| formula | space group | case | theory | remark | result |
|---|---|---|---|---|---|
| RuCuAl6 | P2/m | neutral missing Cu atom, supercell size: 32 atoms, reference: pure elements | hybrid DFT (HSE06) | doubtful: it includes the strain energy of another functional's geometry | E_form 0.71 eV |
| Ti3WAl2 | P4/mmm | - | hybrid DFT (HSE06) | - | density of states N(E) averaged over approximately EF ± 0.4 eV 0.431 states/eV per atom |
| Ru2AgCuNi2 | Pm | - | DFT (r2SCAN) | - | total magnetic moment per atom 0.73 μB per atom |
| Ca2In8Ga | Cmmm | Cd incorporated on the In sublattice (site 3 of 3), substituted fraction x = 1/24 | hybrid DFT (HSE06) | - | density of states N(E) averaged over approximately EF ± 0.4 eV 0.409 states/eV per atom |